DFT results

Calculations on CaCo2Ge2 (I4/mmm, no. 139) with LDA yield an average DOS within approximately ±0.2 eV of the Fermi level of 0.443 states/eV per atom. With PBEsol, we obtain for H-phase Ti2AlN (biaxial ε_∥ = -1%, (0001) plane) an average DOS within approximately ±0.2 eV of the Fermi level of 0.455 states/eV per atom, a strain energy E_s of 2.920 meV atom⁻¹ and a direction-averaged in-plane stress σ_ip (positive for tension) of -3.615 GPa. With PBE, we obtain for ordered W0.875Mo0.125 (Pm-3, no. 200) (remark: doubtful) an average DOS within approximately ±0.2 eV of the Fermi level of 0.324 states/eV per atom. With PBE, we obtain for AlNi (R-3m, no. 166) (lattice fixed to that of AlCu) an average DOS within approximately ±0.2 eV of the Fermi level of 0.478 states/eV per atom, an average Fermi velocity of 5.525 10⁵ m/s and a highest spin moment of any atom of 0.000 μ_B. With AM05, we obtain for LaNi2P2 (I4/mmm, no. 139) an average DOS within approximately ±0.2 eV of the Fermi level of 0.360 states/eV per atom. With PBEsol, we obtain for Ni3Si (Pm-3m) (remark: doubtful) an average DOS within approximately ±0.2 eV of the Fermi level of 0.457 states/eV per atom. Calculations on CaGaN (P4/nmm) with BLYP yield an average DOS within approximately ±0.2 eV of the Fermi level of 0.148 states/eV per atom. With PBEsol, we obtain for V2TlS2 (I4/mmm, no. 139) (lattice fixed to that of Ni2TlS2) an average DOS within approximately ±0.2 eV of the Fermi level of 0.506 states/eV per atom. Calculations on D022 VAl3 (+4.5% [110] uniaxial strain, lateral dimensions fixed) with r²SCAN+D3(BJ)-ATM (remark: doubtful) yield an average DOS within approximately ±0.2 eV of the Fermi level of 0.168 states/eV per atom. With r²SCAN, we obtain for β-Sn (biaxial ε_∥ = +4.5%, (001) plane) an average DOS within approximately ±0.2 eV of the Fermi level of 0.488 states/eV per atom, an average Fermi velocity of 12.95 10⁵ m/s, a ħω_p (directional average) of 9.061 eV, an intraband plasma frequency ω_p (E ∥ ab) of 9.361 eV, a ħω_p,c of 8.429 eV and a product of resistivity and electron mean free path, averaged over directions of 8.453 10⁻¹⁶ Ω m². Calculations on AuZnAs (F-43m) with WC yield an average DOS within approximately ±0.2 eV of the Fermi level of 0.271 states/eV per atom and an average Fermi velocity of 7.529 10⁵ m/s. Calculations on Ag2InGe (P4/mmm) with PBEsol yield an average DOS within approximately ±0.2 eV of the Fermi level of 0.346 states/eV per atom, an average Fermi velocity of 10.23 10⁵ m/s, a ħω_p (directional average) of 7.904 eV, an intraband plasma frequency ω_p (E ∥ ab) of 8.164 eV, a ħω_p,c of 7.356 eV and a product of resistivity and electron mean free path, averaged over directions of 9.315 10⁻¹⁶ Ω m².